Calculated properties

TiTaSn, (001) slab, film thickness ~7 Å / PBEsol+DMFT / largest lasting moment of a d shell in the paramagnet: 0.230 μB / largest instantaneous moment of a d shell: 1.655 μB / mass enhancement of the quasiparticles: 1.170
TiCo3 (I4/mmm, No. 139) / PBEsol+DMFT / largest lasting moment of a d shell in the paramagnet: 0.432 μB / mass enhancement of the quasiparticles: 1.696